Calculated properties

Crystal	Space group	Case	Method	Remark	M_tot per cell [Bohr magnetons]	Maximum local spin moment [Bohr magnetons]
KClF2	R-3m	Se substituting for Cl (SeCl), 1 in every 8 substituted	r2SCAN+D3(BJ)-ATM	-	1	0.358
MgCdI4	R-3m	Al substituting for Cd, 1 in 4	PBEsol+D3	doubtful: the moment doesn't fit the electron count, so bands are partly filled on this k-mesh	0.778	0.295